Simulation summary

When the reaction Hf(NMe2)4 → Hf(NMe2)3* + NMe2* (Hf(NMe2)4 = tetrakis(dimethylamido)hafnium) at a full inhibitor layer of CF3COOH (bound by CF3COOH → C2O2F3* + ½ H2; 6.3 per nm²) on clean ruthenium (0001) surface (1.57 nm² cell, gas at 10 Pa) is calculated with transition-state theory on rev-vdW-DF2//r²SCAN+rVV10 (remark: not checked against measurements; from a constrained structure, not a true saddle; its electronic state is in doubt; the adsorbed precursor is ionized, so this holds only at about one per cell; the final products' energy is unknown; the inhibitors move aside, over an unknown barrier; with estimated vibrations), the base-10 logarithm of the per-site net rate in s⁻¹ at 150 °C, assuming no competing reactions is -75.7, the base-10 logarithm of the per-site net rate in s⁻¹ at 250 °C, assuming no competing reactions is -62.5 and the base-10 logarithm of the per-site net rate in s⁻¹ at 350 °C, assuming no competing reactions is -53.5. We ran transition-state theory on rev-vdW-DF2//r²SCAN+rVV10 on the reaction [C2H5S]* + HfCl4 → Cl* + [C2H5S]HfCl3 at a full inhibitor layer of ethanethiol (bound by EtSH → C2H5S* + ½ H2; 6.1 per nm²) on clean tungsten (110) surface (1.48 nm² cell, gas at 10 Pa) (remark: not checked against measurements; from a constrained structure, not a true saddle; the separated products may be too high; the top may be a constrained point on the way into the layer; with estimated vibrations) and found that its base-10 logarithm of the per-site net rate in s⁻¹ at 150 °C, assuming no competing reactions is -24.3, its base-10 logarithm of the per-site net rate in s⁻¹ at 250 °C, assuming no competing reactions is -19.9 and its base-10 logarithm of the per-site net rate in s⁻¹ at 350 °C, assuming no competing reactions is -16.9. We ran transition-state theory on r²SCAN+rVV10 on the reaction O-H* + MoO2Cl2 → O-MoO2Cl* + HCl at a full inhibitor layer of isopropanol (bound by iPrOH + OH* → C3H7O* + H2O; 3.6 per nm²), less one molecule per cell, on OH-terminated amorphous Al2O3 (7.2 OH nm⁻²) (1.11 nm² cell, gas at 10 Pa) (remark: not checked against measurements; one patch of a glass that a learned potential made; the slab has a lower form; with estimated vibrations) and found that its base-10 logarithm of the per-site net rate in s⁻¹ at 250 °C, assuming no competing reactions is 0.9, its base-10 logarithm of the per-site net rate in s⁻¹ at 400 °C, assuming no competing reactions is 0.5 and its base-10 logarithm of the per-site net rate in s⁻¹ at 550 °C, assuming no competing reactions is 0.3. When the reaction [C2H5S]* + MoO2Cl2 → Cl* + [C2H5S]MoO2Cl at a full inhibitor layer of ethanethiol (bound by EtSH → C2H5S* + ½ H2; 5.0 per nm²) on clean TiN(100) (1.78 nm² cell, gas at 10 Pa) is calculated with transition-state theory on rev-vdW-DF2//r²SCAN+rVV10 (remark: not checked against measurements; an upper limit; other bonds change too; with estimated vibrations), the base-10 logarithm of the per-site net rate in s⁻¹ at 250 °C, assuming no competing reactions is 4.2, the base-10 logarithm of the per-site net rate in s⁻¹ at 400 °C, assuming no competing reactions is 4.1 and the base-10 logarithm of the per-site net rate in s⁻¹ at 550 °C, assuming no competing reactions is 4.1. When the reaction [C6H5N]H* + Hf(NO3)4 → [C6H5N]Hf(NO3)3* + HNO3 at a full inhibitor layer of aniline (bound by aniline → C6H6N* + ½ H2; 5.4 per nm²) on clean copper (111) surface (1.48 nm² cell, gas at 10 Pa) is calculated with transition-state theory on optB88-vdW//r²SCAN+rVV10 (remark: not checked against measurements; a lower path may exist; from a constrained structure, not a true saddle; the final products' energy is unknown; with estimated vibrations), the base-10 logarithm of the per-site net rate in s⁻¹ at 150 °C, assuming no competing reactions is -90.6, the base-10 logarithm of the per-site net rate in s⁻¹ at 250 °C, assuming no competing reactions is -73.5 and the base-10 logarithm of the per-site net rate in s⁻¹ at 350 °C, assuming no competing reactions is -61.8. We ran transition-state theory on optB88-vdW//r²SCAN+rVV10 on the reaction [C2H5O]* + Ru(EtCp)2 → EtCp* + [C2H5O]Ru(EtCp) (Ru(EtCp)2 = bis(ethylcyclopentadienyl)ruthenium) at a full inhibitor layer of ethanol (bound by EtOH + OH* → C2H5O* + H2O; 4.7 per nm²), less one molecule per cell, on OH-terminated amorphous Ta2O5 (4.7 OH nm⁻²) (1.27 nm² cell, gas at 10 Pa) (remark: not checked against measurements; no saddle was found; one patch of a glass that a learned potential made; the products lie above the transition state; the slab has a lower form; with estimated vibrations) and found that its base-10 logarithm of the per-site net rate in s⁻¹ at 150 °C, assuming no competing reactions is -25.3, its base-10 logarithm of the per-site net rate in s⁻¹ at 250 °C, assuming no competing reactions is -19.8 and its base-10 logarithm of the per-site net rate in s⁻¹ at 350 °C, assuming no competing reactions is -16.1. We ran transition-state theory on ωB97M-V//r²SCAN+rVV10 on the reaction O-H* + Ru(acac)2(CO)2 → O-Ru(acac)(CO)2* + Hacac (Ru(acac)2(CO)2 = bis(acetylacetonato)dicarbonylruthenium) at a full inhibitor layer of bis(dimethylamino)dimethylsilane (bound by SiMe2(NMe2)2 + H* → SiC4H12N* + C2H7N; 2.1 per nm²), less one molecule per cell, on OH-terminated amorphous SiO2 (4.1 OH nm⁻²) (1.45 nm² cell, gas at 10 Pa) (remark: not checked against measurements; one patch of a glass that a learned potential made; the reference layer relaxed to a lower form; the slab has a lower form; with estimated vibrations) and found that its base-10 logarithm of the per-site net rate in s⁻¹ at 150 °C, assuming no competing reactions is -10.1, its base-10 logarithm of the per-site net rate in s⁻¹ at 250 °C, assuming no competing reactions is -8.6 and its base-10 logarithm of the per-site net rate in s⁻¹ at 350 °C, assuming no competing reactions is -7.7. We ran transition-state theory on rev-vdW-DF2//r²SCAN+rVV10 on the reaction MoOCl4 → MoCl4* + O* at a full inhibitor layer of aniline (bound by aniline → C6H6N* + ½ H2; 2.6 per nm²) on clean molybdenum (110) surface (1.54 nm² cell, gas at 10 Pa) (remark: not checked against measurements; each molecule is taken to wait as the bound ion; from a constrained structure, not a true saddle; the adsorbed precursor is ionized, so this holds only at about one per cell; the product can fall back, so it assumes a further step that takes 1 s; with estimated vibrations) and found that its base-10 logarithm of the per-site net rate in s⁻¹ at 250 °C, assuming no competing reactions is -4.9, its base-10 logarithm of the per-site net rate in s⁻¹ at 400 °C, assuming no competing reactions is -3.9 and its base-10 logarithm of the per-site net rate in s⁻¹ at 550 °C, assuming no competing reactions is -3.6. We ran transition-state theory on r²SCAN+rVV10 on the reaction [C5H7O2]* + MoCl5 → Cl* + [C5H7O2]MoCl4 at a full inhibitor layer of acetylacetone (enol) (bound by Hacac + NH2* → C5H7O2* + NH3; 3.4 per nm²) on amorphous Si3N4 with surface densities of 4.3 NH2 and 4.3 NH per nm² (1.16 nm² cell, gas at 10 Pa) (remark: not checked against measurements; a higher saddle may lie on the way; from a constrained structure, not a true saddle; its edge-sharing tetrahedra may be unusually reactive; one patch of a glass that a learned potential made; the slab has a lower form; with estimated vibrations) and found that its base-10 logarithm of the per-site net rate in s⁻¹ at 250 °C, assuming no competing reactions is -27.5, its base-10 logarithm of the per-site net rate in s⁻¹ at 400 °C, assuming no competing reactions is -21.8 and its base-10 logarithm of the per-site net rate in s⁻¹ at 550 °C, assuming no competing reactions is -18.2. When the reaction O-H* + Hf(MeCp)2Me(OMe) → O-Hf(MeCp)2Me* + MeOH (Hf(MeCp)2Me(OMe) = methoxo(methyl)bis(methylcyclopentadienyl)hafnium) at a full inhibitor layer of trimethoxy(propyl)silane (bound by Si(nPr)(OMe)3 + H* → SiC5H13O2* + CH4O; 2.5 per nm²) on amorphous HfO2 with 6.7 OH per nm² (1.19 nm² cell, gas at 10 Pa) is calculated with transition-state theory on ωB97M-V//r²SCAN+rVV10 (remark: not checked against measurements; a structure isn't fully relaxed; from a constrained structure, not a true saddle; one patch of a glass that a learned potential made; the final products' energy is unknown; with estimated vibrations), the base-10 logarithm of the per-site net rate in s⁻¹ at 150 °C, assuming no competing reactions is -50.9, the base-10 logarithm of the per-site net rate in s⁻¹ at 250 °C, assuming no competing reactions is -42.0 and the base-10 logarithm of the per-site net rate in s⁻¹ at 350 °C, assuming no competing reactions is -35.9. We ran transition-state theory on optB88-vdW//r²SCAN+rVV10 on the reaction O-H* + HfI4 → O-HfI3* + HI on Cu2O(100) with 5.6 bridging OH per 100 Å² (model for the native oxide on copper) (1.43 nm² cell, gas at 10 Pa) (remark: r2SCAN+rVV10 missed its lab check on sticking probabilities; includes a rearrangement of the surface; with estimated vibrations) and found that its base-10 logarithm of the per-site net rate in s⁻¹ at 150 °C, assuming no competing reactions is 0.0, its base-10 logarithm of the per-site net rate in s⁻¹ at 250 °C, assuming no competing reactions is 2.3, its base-10 logarithm of the per-site net rate in s⁻¹ at 350 °C, assuming no competing reactions is 3.3 and its base-10 logarithm of the per-site net rate in s⁻¹ at 450 °C, assuming no competing reactions is 2.8. We ran transition-state theory on optB88-vdW//r²SCAN+rVV10 on the reaction O-H* + MoO2Cl2 → O-MoO2Cl* + HCl at a full inhibitor layer of (dimethylamino)trimethylsilane (bound by SiMe3(NMe2) + H* → SiC3H9* + C2H7N; 2.7 per nm²) on amorphous WO3, OH coverage 4.1 nm⁻² (native WOx model) (1.46 nm² cell, gas at 10 Pa) (remark: not checked against measurements; from a constrained structure, not a true saddle; one patch of a glass that a learned potential made; the products lie above the transition state; with estimated vibrations) and found that its base-10 logarithm of the per-site net rate in s⁻¹ at 250 °C, assuming no competing reactions is -11.2, its base-10 logarithm of the per-site net rate in s⁻¹ at 400 °C, assuming no competing reactions is -8.4 and its base-10 logarithm of the per-site net rate in s⁻¹ at 550 °C, assuming no competing reactions is -6.8.